- In₃NP₂ [P3m1]: optB88-vdW calculated bandgap energy 0.00 eV
- NaIn2Br3 [C2/c], C2 order with 56% unlike pairs: HSE06 formation enthalpy -1.06 eV atom⁻¹
- CoNiAl₁₂ [P1̄], uniaxially strained by +2.4% along [001]: HSE06 N(E) within ~0.4 eV of E_F 0.292 states/eV per atom
- Rb₂SrCaAsP [Pm]: r²SCAN electron effective mass m* 0.27 m₀
- Sn₂SeTe [Pmn2₁]: HSEsol calculated E_g (direct) 1.093 eV
- Zr₂MoAg [P4/mmm]: N12 calculated bandgap energy 0.00 eV
- Pb2NbTaO6 [P4/mmm], at 4 GPa: HSE06 calculated bandgap energy 0.00 eV
- MgHg₃S₂Se₂ [R3m]: MACE-MPA-0 (machine-learned potential) lowest zone-center optical phonon frequency (negative if imaginary) 21.16 cm-1